Relaxed structures from a DFT study of these cases:
- a Si vacancy with added 3 H near the interface of SiO2 on 4H-SiC(11-20)
- a Si vacancy near the interface of SiO2 on 4H-SiC(11-20)

They can include metastable forms and reference structures, such as a clean host or a free molecule. Learned potentials proposed many of the starting structures, and made any amorphous part.

A periodic cell (C80H7O57Si105, charge -1), relaxed in r2SCAN:
249
Lattice="10.6618 0 0 0 10.0772 0 0.455 0.5969 26.1351" pbc="T T T"
C 8.103 2.118 0.519
Si 2.805 0.159 0.62
C 2.826 2.082 0.581
C 6.418 9.524 0.614
Si 8.119 0.216 0.713
Si 4.571 5.193 0.719
C 4.551 7.082 0.659
C 10.049 7.226 0.738
Si 6.343 7.628 0.662
Si 1.02 2.638 0.766
Si 6.33 2.729 0.766
C 0.932 4.535 0.774
C 6.337 4.601 0.81
Si 9.92 5.356 0.781
C 1.085 9.518 0.753
Si 1.174 7.674 0.887
Si 9.02 2.734 2.135
Si 0.126 0.176 2.224
Si 5.448 0.154 2.162
Si 3.696 2.672 2.184
C 3.683 4.556 2.236
C 7.269 7.112 2.218
Si 9.046 7.775 2.233
C 3.674 9.621 2.192
C 9.014 9.663 2.226
C 5.461 2.043 2.253
C 0.119 2.06 2.258
C 9.026 4.625 2.262
Si 1.91 5.167 2.288
Si 7.248 5.228 2.305
Si 3.718 7.717 2.252
C 1.981 7.037 2.369
Si 2.8 0.171 3.749
C 2.793 2.064 3.736
C 8.132 2.092 3.714
C 6.356 9.62 3.722
Si 8.127 0.199 3.759
Si 1.011 2.684 3.795
Si 6.349 2.686 3.782
C 1.015 4.566 3.814
C 6.347 4.577 3.807
Si 4.575 5.203 3.783
Si 9.908 5.217 3.805
C 4.61 7.104 3.773
C 9.914 7.119 3.78
Si 1.035 7.723 3.826
Si 6.378 7.736 3.766
C 1.026 9.613 3.762
Si 0.132 0.172 5.312
Si 5.463 0.171 5.288
C 0.127 2.063 5.322
C 5.462 2.064 5.31
Si 3.682 2.687 5.295
Si 9.014 2.697 5.293
C 3.685 4.578 5.313
C 9.016 4.585 5.323
Si 1.91 5.207 5.342
Si 7.24 5.211 5.336
C 1.92 7.103 5.347
C 7.251 7.109 5.307
Si 3.698 7.728 5.313
Si 9.023 7.738 5.32
C 3.687 9.617 5.29
C 9.012 9.629 5.296
Si 2.797 0.172 6.842
Si 8.127 0.176 6.845
C 2.792 2.066 6.831
C 8.124 2.071 6.831
C 4.582 7.105 6.842
Si 6.358 7.731 6.849
C 1.018 9.62 6.85
C 6.35 9.619 6.83
Si 1.014 2.691 6.869
Si 6.347 2.69 6.857
C 1.019 4.579 6.87
C 6.35 4.58 6.86
Si 4.574 5.209 6.858
Si 9.906 5.213 6.862
C 9.912 7.11 6.851
Si 1.026 7.732 6.876
C 5.454 2.066 8.388
C 10.788 2.072 8.406
Si 3.677 2.69 8.381
Si 9.01 2.695 8.388
C 3.679 4.579 8.386
C 9.02 4.584 8.382
Si 1.906 5.212 8.414
Si 7.242 5.211 8.399
C 1.915 7.109 8.402
C 7.248 7.107 8.38
Si 3.692 7.729 8.385
Si 9.024 7.731 8.397
C 3.682 9.618 8.377
C 9.014 9.619 8.377
Si 5.458 10.249 8.384
Si 10.789 10.254 8.4
C 2.788 2.066 9.908
C 8.111 2.054 9.906
Si 6.342 2.692 9.939
C 6.339 4.581 9.918
Si 4.577 5.207 9.927
Si 9.908 5.214 9.932
C 4.587 7.101 9.902
C 9.918 7.111 9.929
Si 1.028 7.736 9.947
Si 6.364 7.729 9.925
C 1.012 9.629 9.937
C 6.343 9.618 9.918
Si 2.791 10.249 9.928
Si 8.118 10.25 9.92
Si 1.011 2.699 9.966
C 1.025 4.587 9.953
Si 3.678 2.69 11.445
C 8.945 4.527 11.353
C 7.276 7.108 11.447
Si 3.704 7.718 11.441
C 5.452 2.073 11.481
C 10.776 2.095 11.521
Si 8.986 2.673 11.459
C 3.705 4.572 11.461
Si 1.938 5.221 11.494
Si 7.224 5.205 11.464
C 1.928 7.115 11.469
Si 9.043 7.76 11.473
C 3.682 9.608 11.457
C 9.001 9.644 11.454
Si 5.447 10.259 11.466
Si 10.783 10.273 11.49
H 9.366 4.803 12.321
C 2.762 2.035 12.923
C 4.651 7.046 12.91
C 8.091 2.06 13.004
Si 6.346 2.705 13.048
C 6.375 4.582 13.028
Si 4.607 5.166 13.021
C 9.947 7.267 13.031
Si 6.391 7.744 12.972
Si 1.079 7.769 13.031
C 1.01 9.644 13.021
C 6.307 9.639 12.995
Si 2.776 10.245 13
Si 8.085 10.251 13.006
Si 1.044 2.724 13.085
C 1.234 4.588 13.086
H 9.856 6.187 13.105
H 10.861 4.902 13.209
Si 3.861 7.695 14.409
Si 3.586 2.607 14.452
Si 8.977 2.797 14.463
C 8.981 4.597 14.545
Si 7.338 5.295 14.521
C 2.085 7.22 14.543
C 7.264 7.178 14.513
C 3.73 9.537 14.489
C 8.976 9.605 14.502
Si 10.693 10.248 14.527
C 5.374 2.053 14.579
C 10.735 2.058 14.592
C 3.751 4.507 14.615
Si 2.03 5.329 14.633
Si 9.013 7.751 14.573
Si 5.458 10.234 14.595
H 8.495 10.037 15.386
H 2.891 2.09 15.645
O 0.955 5.077 15.814
O 4.745 7.285 15.756
O 3.056 9.501 15.812
O 5.521 2.72 15.884
O 6.4 5.095 15.879
Si 9.984 5.301 15.87
O 9.708 6.941 15.864
O 0.559 9.478 15.875
O 6.196 9.472 15.855
O 8.504 2.275 15.992
O 0.383 2.438 15.998
Si 5.007 4.305 15.998
Si 6.292 7.817 15.974
Si 1.783 8.421 15.96
Si 9.722 2.816 16.942
O 9.667 4.426 17.248
O 4.343 4.6 17.439
O 6.923 7.5 17.449
O 1.676 7.629 17.358
O 9.737 2.064 18.353
Si 7.16 8.14 18.921
Si 4.555 4.26 18.987
Si 1.737 7.792 18.952
O 8.609 8.883 18.985
O 3.323 7.999 19.245
O 5.857 9.085 19.169
O 4.07 2.763 19.285
O 6.117 4.35 19.373
O 0.644 8.922 19.373
O 3.651 10.399 19.654
O 1.393 6.474 19.844
Si 9.329 2.116 19.901
O 3.716 5.255 19.921
Si 4.404 9.015 19.868
Si 9.841 9.216 20.004
O 7.773 2.46 20.129
Si 3.308 1.745 20.245
O 1.727 2.05 20.241
O 7.187 7.105 20.162
O 9.69 0.666 20.482
Si 6.889 3.702 20.638
O 10.157 3.205 20.761
Si 2.45 5.702 20.807
Si 0.985 2.995 21.32
O 7.754 4.87 21.328
O 9.729 8.4 21.391
O 4.613 8.646 21.43
O 1.707 4.431 21.457
Si 7.179 6.35 21.589
O 3.725 1.794 21.806
O 5.835 3.24 21.754
O 3.023 6.615 22.025
O 5.661 6.343 22.173
Si 4.418 7.361 22.389
Si 5.012 2.214 22.665
O 8.111 6.998 22.744
O 1.019 2.289 22.792
Si 8.991 8.35 22.816
O 5.901 0.922 22.989
O 7.994 9.576 23.134
Si 7.195 0.661 23.921
O 8.081 2.025 23.928
O 4.419 7.883 23.917
O 4.547 2.91 24.036
O 10.046 3.771 24.049
O 10.135 8.277 23.968
Si 0.863 3.127 24.163
O 2.228 4.017 24.342
O 7.595 4.561 24.432
Si 8.647 3.303 24.745
Si 3.644 3.667 25.122
Si 3.966 8.349 25.381
Si 10.304 8.98 25.406
O 6.477 10.473 25.38
O 4.318 5.099 25.531
Si 7.768 5.797 25.501
O 7.448 7.421 25.464
O 0.971 9.955 25.525
O 3.873 9.989 25.479
O 9.151 10.116 25.526
O 0.762 2.449 25.636
H 6.017 2.886 25.736
O 9.379 5.656 25.676
O 2.475 7.744 25.703
H 1.915 5.528 26.04

A periodic cell (C80H7O57Si105, net moment 1 μB), relaxed in r2SCAN:
249
Lattice="10.6618 0 0 0 10.0772 0 0.455 0.5969 26.1351" pbc="T T T"
C 8.103 2.114 0.516
Si 2.805 0.156 0.616
C 2.825 2.078 0.58
C 6.419 9.52 0.61
Si 8.12 0.212 0.707
Si 4.571 5.189 0.714
C 4.552 7.078 0.657
C 10.05 7.222 0.736
Si 6.343 7.624 0.657
Si 1.02 2.634 0.764
Si 6.33 2.725 0.762
C 0.933 4.531 0.773
C 6.337 4.597 0.808
Si 9.921 5.353 0.777
C 1.086 9.514 0.752
Si 1.175 7.67 0.884
Si 9.02 2.73 2.13
Si 0.126 0.172 2.22
Si 5.448 0.15 2.157
Si 3.697 2.669 2.18
C 3.684 4.553 2.234
C 7.27 7.108 2.216
Si 3.719 7.713 2.247
Si 9.046 7.771 2.229
C 3.674 9.617 2.191
C 9.014 9.659 2.223
C 5.461 2.038 2.251
C 0.119 2.056 2.257
C 9.027 4.621 2.261
Si 1.911 5.163 2.284
Si 7.248 5.224 2.301
C 1.982 7.033 2.368
Si 2.8 0.167 3.744
C 2.793 2.059 3.735
C 8.133 2.088 3.713
C 6.356 9.616 3.72
Si 8.127 0.195 3.753
Si 1.012 2.68 3.79
Si 6.35 2.682 3.777
C 1.016 4.562 3.814
C 6.348 4.572 3.806
Si 4.576 5.199 3.777
Si 9.909 5.213 3.8
C 4.611 7.099 3.772
C 9.914 7.115 3.779
Si 1.035 7.719 3.82
Si 6.379 7.732 3.76
C 1.027 9.609 3.76
Si 0.133 0.168 5.306
Si 5.464 0.166 5.281
C 0.128 2.059 5.322
C 5.463 2.059 5.309
Si 3.684 2.683 5.288
Si 9.016 2.693 5.285
C 3.686 4.573 5.313
C 9.017 4.58 5.324
Si 1.911 5.202 5.337
Si 7.24 5.207 5.33
C 1.921 7.098 5.346
C 7.252 7.104 5.306
Si 3.699 7.723 5.306
Si 9.023 7.733 5.313
C 3.688 9.612 5.289
C 9.013 9.624 5.295
Si 2.798 0.167 6.834
Si 8.128 0.171 6.836
C 2.794 2.061 6.83
C 8.126 2.065 6.83
Si 6.348 2.685 6.85
C 4.583 7.1 6.841
Si 6.358 7.727 6.841
C 1.02 9.615 6.849
C 6.351 9.615 6.828
Si 1.017 2.686 6.861
C 1.02 4.574 6.871
C 6.351 4.575 6.86
Si 4.575 5.205 6.851
Si 9.907 5.208 6.855
C 9.913 7.104 6.852
Si 1.027 7.727 6.869
C 5.456 2.061 8.388
C 10.79 2.066 8.407
Si 3.678 2.685 8.373
Si 9.013 2.688 8.378
C 3.681 4.573 8.386
C 9.02 4.578 8.385
Si 1.909 5.207 8.407
Si 7.243 5.207 8.391
C 1.916 7.104 8.403
C 7.249 7.102 8.379
Si 3.692 7.724 8.377
Si 9.025 7.726 8.388
C 3.683 9.613 8.376
C 9.016 9.613 8.376
Si 5.459 10.244 8.374
Si 10.791 10.248 8.392
C 8.113 2.048 9.904
C 2.79 2.059 9.908
Si 6.343 2.686 9.93
C 6.342 4.575 9.92
Si 4.577 5.202 9.919
Si 9.912 5.208 9.921
C 4.588 7.096 9.902
C 9.92 7.104 9.931
Si 1.03 7.73 9.94
Si 6.363 7.726 9.915
C 1.014 9.622 9.936
C 6.344 9.614 9.916
Si 2.793 10.243 9.919
Si 8.119 10.242 9.909
Si 1.015 2.692 9.956
C 1.026 4.58 9.957
Si 3.679 2.682 11.438
Si 8.991 2.658 11.44
C 8.946 4.517 11.363
C 7.277 7.106 11.446
Si 3.706 7.713 11.434
C 5.454 2.07 11.482
C 10.779 2.087 11.521
C 3.707 4.565 11.463
Si 1.943 5.214 11.487
Si 7.223 5.207 11.451
C 1.927 7.107 11.473
Si 9.042 7.756 11.46
C 3.683 9.602 11.457
C 9.005 9.637 11.452
Si 5.447 10.254 11.457
Si 10.788 10.263 11.481
H 9.427 4.811 12.291
C 2.765 2.027 12.924
C 4.653 7.042 12.909
C 8.089 2.05 12.99
Si 6.339 2.696 13.042
C 6.38 4.581 13.027
Si 4.604 5.164 13.014
C 9.943 7.259 13.039
Si 6.387 7.748 12.959
Si 1.089 7.762 13.031
C 1.012 9.636 13.021
C 6.308 9.636 12.993
Si 2.782 10.235 12.996
Si 8.085 10.236 12.992
Si 1.052 2.71 13.075
C 1.242 4.577 13.099
H 9.879 6.179 13.068
H 10.881 4.923 13.196
Si 8.99 2.717 14.435
Si 3.868 7.691 14.409
Si 3.589 2.599 14.451
Si 7.265 5.325 14.514
C 2.091 7.213 14.548
C 7.262 7.181 14.514
C 3.732 9.531 14.491
C 8.978 9.607 14.499
Si 10.706 10.229 14.525
C 5.377 2.046 14.578
C 10.74 2.046 14.593
C 3.767 4.5 14.618
C 8.953 4.564 14.635
Si 2.058 5.328 14.636
Si 9.01 7.76 14.57
Si 5.459 10.229 14.591
H 8.492 10.025 15.387
H 2.891 2.088 15.647
O 0.983 5.073 15.831
O 4.757 7.275 15.753
O 3.064 9.495 15.815
O 5.519 2.7 15.889
O 6.427 5.049 15.893
Si 10.046 5.346 15.92
O 9.719 6.951 15.861
O 0.565 9.467 15.874
O 6.204 9.476 15.852
O 8.471 2.336 15.972
O 0.357 2.45 15.995
Si 5.007 4.281 16.015
Si 6.293 7.829 15.99
Si 1.796 8.415 15.972
Si 9.703 2.825 16.946
O 9.629 4.447 17.227
O 4.351 4.599 17.444
O 6.942 7.492 17.442
O 1.671 7.61 17.358
O 9.695 2.082 18.346
Si 7.169 8.128 18.929
Si 4.557 4.259 19.002
Si 1.743 7.784 18.959
O 8.617 8.871 18.978
O 3.327 8.006 19.228
O 5.863 9.067 19.157
O 4.036 2.777 19.289
O 6.124 4.324 19.366
O 0.646 8.914 19.362
O 3.679 10.405 19.635
O 1.402 6.464 19.841
Si 9.322 2.113 19.915
O 3.737 5.282 19.918
Si 4.411 9.013 19.864
Si 9.846 9.206 20.005
Si 3.303 1.734 20.249
O 1.717 2.015 20.243
O 7.767 2.444 20.151
O 7.198 7.085 20.157
O 9.701 0.661 20.463
O 10.166 3.207 20.746
Si 6.882 3.69 20.651
Si 2.462 5.696 20.811
Si 0.99 2.98 21.317
O 7.75 4.858 21.332
O 1.732 4.408 21.435
O 9.732 8.395 21.389
O 4.612 8.64 21.423
Si 7.182 6.341 21.595
O 3.719 1.777 21.807
O 5.812 3.239 21.752
O 3.023 6.613 22.028
O 5.662 6.342 22.169
Si 4.42 7.358 22.391
Si 5.005 2.202 22.668
O 8.117 6.992 22.741
O 1.014 2.284 22.79
Si 8.994 8.345 22.818
O 5.905 0.915 22.982
O 7.997 9.573 23.127
Si 7.197 0.656 23.918
O 8.08 2.022 23.923
O 4.423 7.884 23.914
O 4.542 2.897 24.039
O 10.045 3.768 24.045
O 10.139 8.273 23.966
Si 0.861 3.123 24.163
O 2.227 4.012 24.339
O 7.594 4.558 24.429
Si 8.646 3.3 24.741
Si 3.642 3.663 25.121
Si 3.966 8.348 25.38
Si 10.306 8.976 25.404
O 6.478 10.467 25.376
O 4.318 5.093 25.528
Si 7.769 5.792 25.498
O 7.449 7.417 25.461
O 0.972 9.952 25.524
O 3.874 9.987 25.478
O 9.152 10.112 25.521
O 0.759 2.446 25.636
H 6.016 2.88 25.734
O 9.379 5.65 25.674
O 2.476 7.74 25.701
H 1.916 5.525 26.038

A periodic cell (C80H7O57Si105, charge +1), relaxed in r2SCAN:
249
Lattice="10.6618 0 0 0 10.0772 0 0.455 0.5969 26.1351" pbc="T T T"
C 8.1 2.12 0.512
Si 2.801 0.164 0.611
C 2.823 2.085 0.579
C 6.416 9.526 0.605
Si 8.116 0.219 0.701
Si 4.569 5.196 0.707
C 4.549 7.085 0.655
C 10.047 7.229 0.733
Si 6.34 7.631 0.651
C 1.083 9.521 0.748
Si 1.019 2.642 0.761
Si 6.327 2.731 0.756
C 0.93 4.538 0.769
C 6.333 4.603 0.803
Si 9.918 5.361 0.768
Si 1.172 7.677 0.878
Si 5.445 0.158 2.149
Si 9.018 2.737 2.121
Si 0.122 0.181 2.213
C 5.459 2.046 2.249
Si 3.695 2.676 2.174
C 3.681 4.56 2.231
C 7.266 7.116 2.214
Si 3.716 7.721 2.24
Si 9.043 7.779 2.221
C 3.671 9.625 2.189
C 9.011 9.666 2.22
C 0.116 2.064 2.256
C 9.023 4.628 2.254
Si 1.908 5.171 2.275
Si 7.245 5.231 2.292
C 1.979 7.041 2.365
Si 2.797 0.176 3.737
Si 8.124 0.203 3.745
C 2.791 2.068 3.734
C 8.13 2.095 3.711
C 6.353 9.624 3.718
Si 1.009 2.689 3.783
Si 6.348 2.69 3.77
C 1.012 4.57 3.809
C 6.344 4.58 3.803
Si 4.573 5.208 3.769
Si 9.906 5.221 3.787
C 4.607 7.107 3.77
C 9.911 7.123 3.775
Si 1.032 7.728 3.812
Si 6.375 7.74 3.753
C 1.024 9.618 3.758
Si 0.13 0.177 5.297
Si 5.461 0.175 5.274
C 0.124 2.067 5.321
C 5.459 2.068 5.309
Si 3.681 2.691 5.281
Si 9.012 2.701 5.276
C 3.682 4.582 5.311
C 9.013 4.587 5.314
Si 1.909 5.212 5.324
Si 7.238 5.217 5.32
C 1.918 7.108 5.342
C 7.249 7.112 5.305
Si 3.696 7.733 5.298
Si 9.02 7.743 5.303
C 3.685 9.621 5.288
C 9.01 9.633 5.292
Si 2.796 0.177 6.827
Si 8.125 0.179 6.828
C 2.791 2.071 6.831
C 8.122 2.072 6.829
Si 6.345 2.693 6.843
Si 4.574 5.216 6.84
Si 9.903 5.218 6.834
C 4.581 7.11 6.84
C 9.911 7.113 6.846
Si 6.356 7.737 6.834
C 1.018 9.625 6.847
C 6.348 9.624 6.828
Si 1.014 2.695 6.852
C 1.016 4.583 6.864
C 6.346 4.583 6.859
Si 1.025 7.738 6.858
C 5.454 2.071 8.391
C 10.784 2.076 8.406
Si 3.677 2.693 8.367
Si 9.005 2.694 8.37
C 3.682 4.584 8.388
C 9.011 4.583 8.363
Si 1.91 5.221 8.386
Si 7.237 5.219 8.38
C 1.916 7.115 8.398
C 7.247 7.111 8.379
Si 3.693 7.738 8.368
Si 9.023 7.736 8.376
C 3.682 9.624 8.377
C 9.013 9.622 8.375
Si 5.459 10.252 8.37
Si 10.788 10.258 8.383
C 2.786 2.07 9.909
C 8.109 2.054 9.911
Si 1.011 2.699 9.945
Si 6.337 2.692 9.929
C 1.022 4.588 9.938
C 6.344 4.582 9.939
Si 4.575 5.226 9.906
Si 9.903 5.215 9.876
C 4.591 7.11 9.902
C 9.921 7.109 9.92
Si 1.028 7.745 9.924
Si 6.37 7.735 9.914
C 1.013 9.634 9.934
C 6.343 9.622 9.921
Si 8.12 10.246 9.907
Si 2.792 10.252 9.914
C 8.972 4.521 11.331
Si 3.667 2.689 11.434
Si 8.984 2.664 11.446
Si 1.916 5.255 11.442
Si 3.714 7.727 11.434
C 5.448 2.078 11.489
C 10.775 2.093 11.518
C 3.708 4.57 11.483
Si 7.241 5.22 11.465
C 1.931 7.129 11.467
C 7.287 7.113 11.452
Si 9.056 7.754 11.455
C 3.682 9.618 11.461
C 9.009 9.638 11.456
Si 5.45 10.258 11.461
Si 10.788 10.267 11.477
H 9.584 4.845 12.164
C 2.767 2.051 12.936
C 4.657 7.054 12.912
C 8.086 2.051 13.011
Si 6.332 2.701 13.047
C 6.389 4.585 13.04
Si 4.614 5.18 13.026
H 10.086 6.167 12.994
C 9.987 7.247 13.027
Si 6.397 7.749 12.968
Si 1.106 7.791 13.029
C 6.309 9.639 12.999
C 1.018 9.656 13.023
Si 2.782 10.243 13.002
Si 8.088 10.232 12.996
Si 0.999 2.707 13.08
C 1.403 4.531 13.072
H 9.39 4.896 13.677
Si 3.877 7.699 14.418
Si 3.585 2.62 14.466
Si 8.949 2.705 14.495
Si 7.264 5.314 14.548
C 7.272 7.172 14.522
C 3.728 9.543 14.506
C 8.989 9.579 14.489
Si 10.707 10.222 14.531
C 10.718 2.047 14.621
C 5.368 2.053 14.588
C 3.771 4.516 14.617
C 8.968 4.56 14.611
C 2.094 7.23 14.554
Si 9.031 7.722 14.569
Si 5.464 10.234 14.6
Si 2.052 5.361 14.659
H 8.501 9.973 15.389
H 2.871 2.123 15.657
O 0.961 5.042 15.806
O 4.769 7.284 15.753
O 3.07 9.503 15.824
O 5.513 2.706 15.894
O 6.423 5.045 15.92
O 9.722 6.917 15.868
O 0.57 9.472 15.88
O 6.213 9.481 15.852
O 8.468 2.288 16.023
O 0.35 2.424 16.009
Si 5.001 4.288 16.046
Si 10.018 5.304 15.954
Si 6.308 7.835 16.003
Si 1.798 8.422 15.995
Si 9.701 2.786 16.991
O 9.64 4.408 17.265
O 6.956 7.495 17.447
O 1.668 7.602 17.363
O 4.323 4.6 17.457
O 9.721 2.036 18.38
Si 7.169 8.13 18.944
Si 4.545 4.254 19.021
Si 1.739 7.78 18.974
O 8.615 8.876 18.987
O 5.856 9.063 19.149
O 3.324 8.004 19.223
O 4.013 2.775 19.287
O 6.118 4.309 19.353
O 0.639 8.909 19.364
O 3.674 10.402 19.628
O 1.399 6.455 19.846
Si 9.321 2.093 19.948
O 3.738 5.285 19.934
Si 4.407 9.011 19.866
Si 9.843 9.195 20.022
O 7.766 2.438 20.144
O 1.705 2.003 20.25
O 7.192 7.083 20.164
Si 3.291 1.725 20.253
O 9.694 0.643 20.505
Si 6.877 3.682 20.646
O 10.159 3.197 20.766
Si 2.456 5.692 20.825
Si 0.988 2.971 21.329
O 7.741 4.853 21.326
O 1.731 4.398 21.439
O 9.728 8.365 21.392
O 4.609 8.635 21.42
Si 7.174 6.334 21.602
O 5.8 3.232 21.739
O 3.713 1.767 21.808
O 3.013 6.615 22.037
O 5.653 6.335 22.17
Si 4.415 7.357 22.393
Si 5 2.198 22.666
O 1.016 2.275 22.8
O 8.107 6.983 22.752
Si 8.988 8.334 22.823
O 5.904 0.914 22.977
O 7.996 9.568 23.125
Si 7.196 0.655 23.913
O 8.079 2.022 23.918
O 4.424 7.888 23.914
O 4.54 2.899 24.035
O 10.043 3.77 24.042
O 10.136 8.269 23.968
Si 0.857 3.123 24.166
O 2.222 4.015 24.34
O 7.589 4.559 24.426
Si 8.643 3.302 24.733
Si 3.64 3.668 25.114
Si 3.964 8.355 25.376
Si 10.303 8.982 25.399
O 6.476 10.472 25.373
O 4.315 5.098 25.524
Si 7.766 5.798 25.489
O 7.446 7.423 25.458
O 0.97 9.958 25.522
O 3.873 9.994 25.476
O 9.15 10.117 25.518
O 0.753 2.45 25.64
H 6.01 2.882 25.732
O 9.376 5.657 25.667
O 2.475 7.746 25.699
H 1.913 5.53 26.033

A periodic cell (C80H7O57Si105, charge +1), relaxed in r2SCAN:
249
Lattice="10.6618 0 0 0 10.0772 0 0.455 0.5969 26.1351" pbc="T T T"
C 8.097 2.121 0.517
Si 2.8 0.166 0.614
C 2.818 2.086 0.581
C 6.412 9.526 0.608
Si 8.114 0.221 0.707
Si 4.564 5.196 0.711
C 4.545 7.085 0.658
C 10.043 7.229 0.738
Si 6.336 7.63 0.655
Si 1.013 2.641 0.761
Si 6.323 2.732 0.759
C 0.925 4.538 0.774
C 6.329 4.603 0.808
Si 9.913 5.359 0.775
C 1.079 9.522 0.751
Si 1.168 7.674 0.885
Si 9.013 2.736 2.127
Si 0.119 0.179 2.222
Si 5.443 0.158 2.155
Si 3.69 2.676 2.178
C 3.677 4.56 2.236
C 7.263 7.114 2.218
Si 3.713 7.72 2.245
Si 9.039 7.778 2.229
C 3.668 9.624 2.192
C 9.008 9.665 2.225
C 5.455 2.046 2.252
C 0.113 2.062 2.258
C 9.02 4.627 2.261
Si 1.903 5.169 2.281
Si 7.24 5.23 2.298
C 1.977 7.04 2.37
Si 2.797 0.174 3.744
C 2.788 2.066 3.738
C 8.127 2.094 3.715
C 6.351 9.622 3.721
Si 8.122 0.201 3.753
Si 1.006 2.687 3.788
Si 6.344 2.688 3.774
C 1.01 4.568 3.816
C 6.342 4.578 3.808
Si 4.569 5.206 3.775
Si 9.902 5.219 3.797
C 4.605 7.105 3.774
C 9.909 7.12 3.781
Si 1.03 7.725 3.821
Si 6.373 7.738 3.76
C 1.022 9.615 3.762
Si 0.129 0.174 5.307
Si 5.46 0.172 5.281
C 0.122 2.064 5.325
C 5.458 2.064 5.312
Si 3.678 2.689 5.287
Si 9.01 2.699 5.283
C 3.681 4.578 5.316
C 9.012 4.585 5.325
Si 1.906 5.209 5.335
Si 7.235 5.214 5.327
C 1.917 7.104 5.349
C 7.247 7.109 5.308
Si 3.695 7.729 5.307
Si 9.019 7.739 5.314
C 3.684 9.618 5.292
C 9.009 9.629 5.297
Si 2.795 0.172 6.836
Si 8.125 0.175 6.838
C 2.79 2.066 6.834
C 8.122 2.069 6.833
Si 6.344 2.691 6.847
Si 4.571 5.211 6.849
C 4.58 7.105 6.844
Si 6.355 7.732 6.842
C 6.348 9.619 6.831
Si 1.013 2.692 6.859
C 1.016 4.579 6.874
C 6.347 4.579 6.864
Si 9.903 5.214 6.852
C 9.91 7.109 6.854
Si 1.025 7.732 6.87
C 1.017 9.62 6.851
C 5.452 2.065 8.391
C 10.786 2.07 8.411
Si 3.675 2.691 8.372
Si 9.01 2.694 8.375
C 3.679 4.578 8.39
C 9.017 4.582 8.387
Si 1.906 5.214 8.406
Si 7.24 5.213 8.389
C 1.914 7.109 8.406
C 7.247 7.106 8.382
Si 3.691 7.73 8.378
Si 9.023 7.73 8.39
C 3.682 9.617 8.379
C 9.014 9.617 8.38
Si 5.457 10.248 8.375
Si 10.79 10.253 8.394
C 2.788 2.064 9.912
C 8.11 2.05 9.908
Si 6.341 2.691 9.925
C 6.34 4.579 9.926
Si 4.574 5.209 9.918
Si 9.912 5.214 9.919
C 4.587 7.101 9.906
C 9.92 7.107 9.934
Si 1.03 7.735 9.942
Si 6.363 7.729 9.916
C 1.014 9.627 9.939
C 6.344 9.617 9.92
Si 2.793 10.247 9.921
Si 8.119 10.245 9.911
Si 1.012 2.699 9.954
C 1.027 4.585 9.962
Si 3.677 2.688 11.435
Si 8.989 2.666 11.436
C 8.948 4.522 11.364
Si 3.708 7.718 11.438
C 5.453 2.072 11.483
C 10.777 2.091 11.527
C 3.708 4.57 11.471
Si 1.941 5.222 11.489
Si 7.225 5.212 11.452
C 1.928 7.112 11.478
C 7.279 7.108 11.451
Si 9.044 7.756 11.464
C 3.685 9.607 11.461
C 9.007 9.639 11.457
Si 5.45 10.256 11.458
Si 10.79 10.266 11.484
H 9.432 4.816 12.29
C 2.768 2.029 12.928
C 4.657 7.049 12.915
C 8.086 2.055 12.998
Si 6.335 2.702 13.03
C 6.385 4.582 13.037
Si 4.608 5.172 13.016
C 9.945 7.263 13.048
Si 1.096 7.766 13.038
Si 6.394 7.75 12.964
C 1.013 9.64 13.026
C 6.313 9.64 12.996
Si 2.787 10.239 12.998
Si 8.092 10.24 12.998
Si 1.052 2.717 13.076
C 1.245 4.583 13.106
H 9.883 6.181 13.092
H 10.882 4.926 13.211
Si 8.997 2.723 14.432
Si 3.879 7.694 14.419
Si 3.579 2.613 14.454
Si 7.268 5.332 14.521
C 7.268 7.188 14.521
C 3.733 9.541 14.5
C 8.982 9.618 14.507
Si 10.713 10.235 14.533
C 5.376 2.045 14.598
C 10.743 2.054 14.6
C 3.774 4.506 14.623
Si 2.066 5.338 14.642
C 2.101 7.225 14.554
Si 9.013 7.772 14.578
Si 5.477 10.225 14.598
C 8.96 4.567 14.656
H 8.498 10.037 15.397
H 2.895 2.101 15.657
O 0.994 5.083 15.836
O 4.763 7.278 15.762
O 3.071 9.512 15.814
O 5.547 2.705 15.87
O 6.437 5.05 15.902
Si 10.061 5.367 15.933
O 9.729 6.965 15.864
O 0.575 9.478 15.88
O 6.212 9.476 15.859
O 8.467 2.369 15.969
O 0.356 2.465 15.995
Si 5.012 4.294 16.024
Si 6.301 7.828 16.006
Si 1.803 8.425 15.987
Si 9.705 2.84 16.955
O 9.63 4.465 17.23
O 4.35 4.588 17.447
O 6.953 7.487 17.449
O 1.678 7.613 17.362
O 9.687 2.092 18.346
Si 7.174 8.126 18.942
Si 4.556 4.258 19.014
Si 1.747 7.786 18.97
O 8.621 8.868 18.979
O 3.329 8.01 19.228
O 5.865 9.062 19.152
O 4.02 2.782 19.292
O 6.126 4.317 19.362
O 0.647 8.914 19.362
O 3.69 10.409 19.631
O 1.404 6.461 19.842
Si 9.319 2.115 19.922
O 3.745 5.295 19.917
Si 4.416 9.014 19.868
Si 9.848 9.205 20.009
O 1.71 2.003 20.244
O 7.765 2.442 20.156
O 7.199 7.082 20.166
Si 3.297 1.73 20.253
O 9.704 0.662 20.459
O 10.167 3.212 20.743
Si 6.879 3.687 20.656
Si 2.465 5.696 20.814
Si 0.991 2.977 21.317
O 7.746 4.854 21.339
O 1.743 4.399 21.428
O 9.731 8.397 21.392
O 4.617 8.64 21.424
Si 7.181 6.338 21.605
O 5.8 3.238 21.749
O 3.71 1.774 21.811
O 3.022 6.615 22.03
O 5.662 6.341 22.178
Si 4.419 7.36 22.393
Si 4.996 2.202 22.669
O 8.118 6.991 22.749
O 1.007 2.287 22.792
Si 8.992 8.346 22.821
O 5.898 0.917 22.983
O 7.995 9.574 23.131
Si 7.191 0.659 23.915
O 8.074 2.025 23.924
O 4.418 7.889 23.916
O 4.535 2.9 24.04
O 10.038 3.775 24.046
O 10.138 8.277 23.969
Si 0.853 3.128 24.162
O 2.218 4.019 24.341
O 7.585 4.562 24.43
Si 8.639 3.305 24.735
Si 3.635 3.67 25.116
Si 3.96 8.355 25.378
Si 10.299 8.98 25.404
O 6.474 10.473 25.378
O 4.31 5.1 25.528
Si 7.761 5.799 25.494
O 7.443 7.424 25.462
O 0.966 9.96 25.532
O 3.868 9.995 25.479
O 9.15 10.119 25.525
O 0.751 2.451 25.637
H 6.007 2.883 25.734
O 9.371 5.657 25.674
O 2.469 7.748 25.704
H 1.908 5.531 26.038
